DFT results

crystal; space group; system; theory; remark; result
delta-MoN; P63mc; at 15 GPa; r2SCAN; -; change in volume -3.887 %
AgSn2Sb; R-3m, #166; P2/m order with 50% unlike pairs; PBEsol; -; volume 25.3 Å³ per atom
C4H12I4N2; P-1; at 6 GPa; r2SCAN; without LO-TO splitting; highest zone-center phonon 3245 cm⁻¹
BaBiSe2F; P4/nmm, #129; +1.5% uniaxial strain along [110], other dimensions held; r2SCAN; doubtful: two programs disagree under PBEsol; hole mass (harmonic mean over directions) 0.348 m_e
Sr4PbO5; I4, #79; -; SevenNet-0 (machine-learned potential); -; lowest optical phonon at the zone centre (negative if imaginary) 48.28 cm⁻¹
ordered Ba3Hf0.5Ti1.5O7; Amm2, #38; on the lattice of Ba6HfZr3O14; r2SCAN; -; computed band gap 2.12 eV
CoRu2Sb; Fm-3m; -; r²SCAN+rVV10; -; magnetic moment 0.59 μB per atom
Ag2ZnS2; P21/c; -; PBEsol; -; mean distance from the Zn site to its 2 nearest neighbours 2.211 Å
ordered MnCoPdGa0.5Al0.5; P-4m2, #115; -; HSE06; -; magnetic moment 1.41 μB per atom
ScSb2O4Cl; P4/mmm, #123; -; PBEsol; -; electron effective mass 0.25 electron masses
RbBaCl3; R-3, #148; -; G0W0+BSE; -; "binding energy of the lowest direct exciton 1.121 eV; energy of the lowest bright exciton 6.991 eV; refractive index at 589 nm with excitons 1.602"
ordered PbMg0.5Zn0.5Te2; Pmmm, #47; -; HSE06; doubtful: it includes the strain energy of another functional's geometry; formation energy -0.43 eV per atom
ordered Mo0.25W0.75Rh2; Pm, #6; -; MACE-MPA-0 (machine-learned potential); -; volume 14.6 Å³ per atom
BaCu2SiSe4; I222, #23; +0.8% uniaxial strain along [100]; r2SCAN; -; volume 25.5 Å³ per atom
Ca4AgPd3Zn2; C2, #5; -; r²SCAN+rVV10; -; density of states within about 0.2 eV of the Fermi level 0.426 states/eV per atom
Ga7N2P2Sb3; R3m, #160; -; PET-OMat-S (machine-learned potential); -; volume 21.7 Å³ per atom